{"formula": "PbCdSn2Se4", "sg": "Pm, No. 6", "case": "V(Sn)^{0} center (site 1 of 2), vs. pure elements, 32 atoms/cell", "xc": "DFT (r2SCAN)", "remark": "doubtful: it includes the strain energy of another functional's geometry", "energy of formation [eV]": 0.33}
{"formula": "double perovskite Sr2AlTaO6", "case": "Bi(Sr) center, 1/8 substitution", "xc": "DFT (r2SCAN)", "net magnetic moment of the simulation cell (spin only) [Bohr magnetons]": 1, "largest local magnetic moment (spin contribution) [Bohr magnetons]": 0.318}
{"formula": "Zr10AlSnSb4", "sg": "I422, No. 97", "xc": "hybrid DFT (HSE06)", "compression modulus [GPa]": 120}
{"formula": "Ca2MoWO8", "sg": "P2/c, No. 13", "xc": "hybrid DFT (HSE06)", "calculated band gap [eV]": 4.97}